Task: estimate the MACE-MPA-0 (machine-learned potential) result for tetragonal ordered MnGa0.5Al0.5Sn [P4mm, #99].
Answer: V/N 18 Å³ per atom

Q: What does WC give for trigonal ordered Mg0.5Cd0.5Te [P3m1, #156]?
A: The hole effective mass (harmonic mean over directions) is 0.290 m_0.

Task: estimate the GGA-PBEsol result for rock-salt chromium(III) nitride [Fm-3m, #225] (remark: not the ground state).
Answer: density 6.583 g/cm^3 and lattice parameter a 4.053 Å
Experimentally, CrN (Fm-3m) has a density of 6.1 g/cm³ (B1, X-ray density) and a = 4.14 Å (X-ray diffraction).

Q: What does PBE+D3(BJ) give for an atomically thin sheet of Ga1 In5 Se6 (+1.5% biaxial strain in its plane)?
A: The theoretical lowest direct bandgap is 1.431 eV.

Q: What does GGA-PBEsol give for hexagonal Ba1 S3 Ta1 [P6_3/mmc, #194]?
A: The ΔH_f is -1.6 eV/atom.

Q: What does SevenNet-0 (machine-learned potential) give for tetragonal Ag1 Al2 Ti1 [P4/mmm, #123]?
A: The V/N is 17 Å³ per atom.

Task: estimate the GGA-PBE result for Si2CN4 [Aea2] (+3.6% biaxial strain in the (001) plane) (remark: doubtful).
Answer: hole effective mass (harmonic mean over directions) 1.545 m_0

Q: What does r2SCAN+D3(BJ) give for triclinic Bi3 S1 Sb1 Te5 [P1, #1] (+1.5% shear strain between [010] and [100])?
A: The theoretical lowest direct bandgap is 0.472 eV.

Q: What does DFT-LDA give for orthorhombic Cd2 F6 Hg1 [Immm, #71] (-1% biaxial strain in the (100) plane)?
A: The lattice parameter a is 3.840 Å, the lattice parameter b is 5.314 Å, the lattice constant c is 11.25 Å, the density is 7.808 g/cm^3, the mean nearest-neighbour distance is 2.287 Å and the minimum first-shell coordination distance d_min of Cd is 2.278 Å.

Task: estimate the GGA-PBEsol result for an atomically thin sheet of Hf1 S1 Se1.
Answer: IP 5.7 eV

Q: What does GGA-PBE give for cubic Ge2 O6 Sn1 Zr1 [Fm-3m, #225]?
A: The lowest optical-branch frequency at the BZ center (negative for an imaginary mode) is -259.9 cm-1.

Q: What does GGA-PBEsol give for A15 trivanadium silicide (+2% biaxial strain in the (001) plane)?
A: The density is 5.852 g/cm^3, the mean nearest-neighbour distance is 2.369 Å, the minimum first-shell coordination distance d_min of Si is 2.586 Å, the distance from silicon to the furthest atom in its first coordination sphere is 2.637 Å and the ε_⊥ (normal to the (001) plane) is -1.931 %.
Measurements on unstrained V3Si (Pm-3n) find a density of 5.74 g/cm³ (specific gravity).